Calculated properties

compound & case & functional & d(Br–Si) to the closest Si atom [Å] & interatomic distance r between Br and its 2nd–4th closest Si atoms [Å] \\
\hline
diamond cubic Si & Br_Si, defect charge +2, spin magnetic moment 1 μ_B & r²SCAN & 2.60 & 2.76 \\